PET-OMat-S (machine-learned potential) gives TlInBi₂S₄ [#166] (2:2 superlattice) a mean atomic volume of 27.2 Å³ per atom.
DFT-r2SCAN gives Al₆P₃SbAs₂ [#8] a mean atomic volume of 22.6 Å³ per atom.
DFT-PBEsol predicts that Ga₅PAsSb₃ [#44] has a mean atomic volume of 25.5 Å³ per atom.
rVV10 predicts that Ti₂Pt₂Cu₂InAl [#115] has a mean atomic volume of 15.7 Å³ per atom.
PET-MAD-S 1.6+D3(BJ) (machine-learned potential) predicts that Mg3PI3 [Pm] has a mean atomic volume of 33.4 Å³ per atom.
DFT-HSE06 gives BaMg₂AgAl [#107] a mean atomic volume of 27.4 Å³ per atom.
PET-MAD-S 1.6 (machine-learned potential) predicts that MgBiS₂I [#12] has a mean atomic volume of 26.1 Å³ per atom.
DFT-r2SCAN predicts that Mg₄Pd₃In [#123] has a mean atomic volume of 17.1 Å³ per atom.